- cubic V3Zn2N [P4132]: r²SCAN density of electronic states at εF 0.27 per eV per atom
- cubic spinel Zn2GeO4: r²SCAN principal EFG component Vzz at the Zn site 3.26 ×10²¹ V/m², (Vxx − Vyy)/Vzz at the Zn site 0.00, magnitude of the Zn quadrupole coupling constant 9.60 MHz, highest-frequency Zn NQR line 2.88 MHz, principal EFG component Vzz at the Ge site 0.00 ×10²¹ V/m², principal EFG component Vzz at the O site 11.0 ×10²¹ V/m²
- rhombohedral RbCuIn2Br8 [R-3]: r2SCAN + spin-orbit coupling spin splitting of the valence band 0.00 meV, valence-band spin-splitting constant 0.00 eV Å, conduction-band spin splitting 0.00 meV, linear spin-splitting coefficient of the conduction band 0.00 eV Å
- LaW2B6 [Immm]: r²SCAN (remark: metallic, and in good metals electrons carry most of the heat) bulk-to-shear modulus ratio 1.39, P-wave velocity VP 7.07 km/s, speed of sound (transverse waves) 4.28 km/s, Debye velocity 4.73 km/s, ΘD 639 K, minimum lattice contribution to the thermal conductivity 1.8 W/(m·K)
- orthorhombic WRhPt4 [Pmmm]: r²SCAN Im ε_inter at ħω = 3 eV 20, Im ε_inter at ħω = 5 eV 6.9
- orthorhombic YCu3 [Pmmn]: r²SCAN intensity reflection coefficient at 450 nm 50 %, intensity reflection coefficient at 550 nm 63 %, intensity reflection coefficient at 633 nm 71 %, intensity reflection coefficient at 650 nm 72 %
- orthorhombic LaEu2Pt3Pb3 [Amm2]: r²SCAN unsigned on-site spin magnetic moment (Eu, w/ SOC) 6.73 μB
- CuMn2F9 [C2/m]: r2SCAN+U μ_0M_s 0.42 T
- tetragonal Au5Zn4In [P4/mmm]: r²SCAN volume 16.5 Å³/atom
- Sr2Ir12Si7 [P-6]: r²SCAN K0 226 GPa
- Y2PdSi3 [Imm2]: r²SCAN Y 4d projected DOS at the Fermi level (states/eV per Y atom) 0.73, Pd 4d projected DOS at the Fermi level (states/eV per Pd atom) 0.19, Si 3p projected DOS at the Fermi level (states/eV per Si atom) 0.26
- rhombohedral LuMg2Cr3S8 [R-3m]: r²SCAN minimum magnesium–sulfur bond distance d_min 2.42 angstrom, minimum chromium–sulfur bond distance d_min 2.44 angstrom, minimum lutetium–sulfur bond distance d_min 2.62 angstrom